Computed values

bare Co(0001), reaction SiH2Cl* → SiH2* + Cl* (further dissociation; following SiH2Cl2 → SiH2Cl* + Cl*; the grafted Si is bonded to three Co of the surface), 0.84 nm² cell by r²SCAN+rVV10 → Bader charge of the reacting Co atom at the transition state 0.07 e, Bader charge of the reacting Si atom at the transition state 1.62 e, Bader charge of the reacting Cl atom at the transition state -0.66 e